Simulation summary

Formula; System; Method; Remark; Result
ABC-type thermal Ru ALD on Ru(10-15) with RuCp2 (A), O2 (B) and H2 (C); doses: 10 Pa for 2 s then 100 Pa for 10 s then 100 Pa for 10 s, with 5 s purges; a mean-field microkinetic model on r2SCAN+rVV10//rev-vdW-DF2 (worse than guessing on published processes); "this model missed its lab check; every site acts as a step edge in the model; the precursor already loosens a ligand as it lands; the model has no sink for the precursor's carbon, so any that stays limits growth; self-limited growth"; "net Ru GPC at 200 °C 1.7 atoms/nm²; net Ru GPC at 300 °C 1.7 atoms/nm²; net Ru GPC at 400 °C 1.8 atoms/nm²"
thermal ALD of RuSi on Ru/Si-terminated CsCl-type RuSi(110) from Ru(dmbd)(CO)3, then SiH3Cl; doses: 10 Pa for 2 s then 100 Pa for 10 s, with 5 s purges, dmbd: 2,3-dimethylbutadiene; a mean-field microkinetic model on rev-vdW-DF2 (worse than guessing on published processes); "this model missed its lab check; growth from the precursor alone may be false; the model has no sink for the precursor's carbon, so any that stays limits growth; some by-products' volatility is assumed; saturation is unsure, as dense layers rebuild the surface; self-limited growth, off the film's composition, with solid SiC favoured"; "net Ru GPC at 400 °C 0.81 atoms/nm²; net Si GPC at 400 °C 1.2 atoms/nm²"